Calculated properties

Crystal & Symmetry & System & Theory & Remark & Surface energy [J/m²] \\
\hline
GeSi$_3$TiV & C2 & (100) surface, 6.2 Å thick film & MACE-MPA-0 (machine-learned potential) & - & 1.62 \\
Cr$_2$Tl & I4/mmm & (100) surface, 6.1 Å thick film & GGA-PBEsol & doubtful & 1.14 \\
MnPtSb & F-43m & (110) surface, 4.4 Å thick film & r2SCAN+rVV10 & doubtful: it includes the strain energy of another functional's geometry & 1.29 \\
GaIn$_2$Sb$_3$ & I-4m2 & (100) surface, 9.0 Å thick film & r2SCAN+D4 & doubtful: it includes the strain energy of another functional's geometry & 0.56 \\